Simulation summary

r2SCAN meta-GGA gives Mn in an interstitial position (Mnᵢ) in aluminum arsenide (AlAs) (remark: a lower state may be missing) a number of unpaired electrons in the +2 charge state of 5, a number of unpaired electrons in the +1 charge state of 4, a number of unpaired electrons in the 0 charge state of 3, a m_loc(Mn), q = +2, PAW-sphere projection of 4.07 μ_B, a m_loc(Mn), q = +1, PAW-sphere projection of 3.60 μ_B and a m_loc(Mn), q = 0, PAW-sphere projection of 3.25 μ_B. r2SCAN+rVV10 gives the etch step (*O)3SiF + H2O(g) → (*O)2SiF(OH) + *OH (H2O breaking the Si-O back bond; biaxially strained by +2%) on α-cristobalite SiO2(101) with 4.9 single silanols per nm² (1.70 nm² cell) (remark: charges from the smooth valence density) a Bader charge of the reacting Si atom at the transition state of 3.26 e and a Bader charge of the reacting H atom at the transition state of 0.67 e. CCSD(T)//ωB97X-D3(BJ) gives the gas-phase dissociative electron attachment e⁻ + BMe2(dmae) → BMe(dmae) + CH3⁻ (dmae: 2-dimethylaminoethoxo) (remark: not checked against measurements) a minimum energy thermochemically required for the reaction at 0 K of 4.06 eV. HSE06 on r2SCAN geometries predicts that an O atom (bonded to 4 In at 2.08 to 2.55 Å) in amorphous In-Ga oxide (In:Ga = 1:5) (defect-free, quenched sample 3) (remark: such values missed their lab check; a learned potential made the glass; the sign means little, as η is near 1) has a ¹⁷O quadrupolar coupling constant C_Q of -4.14 MHz.